Computed values

ordered Ge2.5Si1.5C3 (space group Cm)
functional: DFT-HSE06
near-Fermi-level density of states (DOS, window half-width ≈ 0.4 eV): 0.092 states/eV per atom

Sr2RuCo3Ge4 (space group C222), Pb_Ge defect (next to 4 Co), 1 out of 12
functional: DFT-r2SCAN
near-Fermi-level density of states (DOS, window half-width ≈ 0.4 eV): 0.538 states/eV per atom

CaMg8 (space group I4/mmm), Li_Mg defect (next to 1 Ca and 11 Mg), 1 out of 24
functional: optPBE-vdW
near-Fermi-level density of states (DOS, window half-width ≈ 0.4 eV): 0.497 states/eV per atom

YZrPSe (space group R3m), V_Y× defect, 28-atom host supercell
functional: DFT-PBEsol
near-Fermi-level density of states (DOS, window half-width ≈ 0.4 eV): 0.365 states/eV per atom

HfPdNiAl (space group P63mc), V_Ni× defect, 32-atom host supercell
functional: DFT-r2SCAN
near-Fermi-level density of states (DOS, window half-width ≈ 0.4 eV): 0.514 states/eV per atom

pentavanadium octasulfide (V5S8) (space group C2/m), Sb_V defect (site 1 of 3), 1 out of 10
functional: DFT-PBEsol
near-Fermi-level density of states (DOS, window half-width ≈ 0.4 eV): 0.614 states/eV per atom
spin polarization near the Fermi level: 13.76 %
total spin moment per cell: 2.098 μB
maximum atom-resolved spin moment: 1.565 μB

Ti5NiSb3 (space group P63/mcm), Zr_Ti defect (8-fold site), 1 out of 20
functional: r²SCAN+SOC
near-Fermi-level density of states (DOS, window half-width ≈ 0.4 eV): 0.723 states/eV per atom

ordered W0.75Mo0.25Si2 (space group P4/mmm), Fe_Mo defect, 1 out of 4
functional: DFT-r2SCAN
near-Fermi-level density of states (DOS, window half-width ≈ 0.4 eV): 0.107 states/eV per atom
spin polarization near the Fermi level: 16.41 %
total spin moment per cell: 1.824 μB
maximum atom-resolved spin moment: 1.860 μB